Calculated properties

* Mg₃Nb₂O₈ (space group C2/m), [100] axis strained uniaxially by -3%: MACE-MPA-0+D3(BJ) (machine-learned potential) E(ε) − E(0) 4.803 meV atom⁻¹, uniaxial stress (tension positive) -4.104 GPa